Calculated properties

Q: What does MS2 give for AuPb4 (space group Fd-3m)?
A: The enthalpy of formation is 0.3 eV atom⁻¹.

Q: What does PBE give for TiReSe4 (space group P-6m2) (remark: doubtful: it includes the strain energy of another functional's geometry)?
A: The enthalpy of formation is -0.5 eV atom⁻¹.

Q: What does PW91 give for AgScGe2O6 (space group No. 148) (remark: doubtful: it includes the strain energy of another functional's geometry)?
A: The enthalpy of formation is -1.8 eV atom⁻¹.

Task: estimate the PBE+D3(BJ) result for Al4TeSe2S (space group No. 156).
Answer: enthalpy of formation -0.6 eV atom⁻¹

Q: What does PBE+D3(BJ) give for ordered WS0.75Se1.25 (space group No. 156) (P3m1 order with 30% unlike pairs)?
A: The enthalpy of formation is -0.7 eV atom⁻¹.

Q: What does LDA give for Sr3W2O9 (space group No. 167)?
A: The enthalpy of formation is -3.0 eV atom⁻¹.

Task: estimate the PBEsol result for Ti12In2GaSn (space group No. 187).
Answer: enthalpy of formation -0.3 eV atom⁻¹

Q: What does SevenNet-0 (machine-learned potential) give for IrCoSi2 (space group No. 31)?
A: The enthalpy of formation is -0.6 eV atom⁻¹.